InAlP2 in P3m1 by RPBE => hole mass (harmonic mean over directions) 0.316 m_e
rutile SnO<sub>2</sub>, at 6 GPa by DFT-PBE => hole mass (harmonic mean over directions) 1.389 m_e
GaIn<sub>2</sub>N<sub>3</sub> in Immm, on the lattice of Sc2GaN3 by vdW-DF-cx (remark: doubtful) => hole mass (harmonic mean over directions) 0.422 m_e
MgGeO<sub>3</sub> in R-3c by mBJ (remark: doubtful) => hole mass (harmonic mean over directions) 1.509 m_e